First-principles data

DFT (PBE) gives a (001) slab of TiO2(B) (12.5 Å thick) (remark: doubtful: it includes the strain energy of another functional's geometry) a surface energy per unit area of 0.4 J/m2. In the lab, TiO2 (rutile, P42/mnm) shows a mean surface energy of 2.2 J/m² (calorimetry). PET-OMat-S (machine-learned potential) predicts that a (100) slab of YMnAl (P4/nmm, #129) (8.4 Å thick) has a surface energy per unit area of 1.3 J/m2.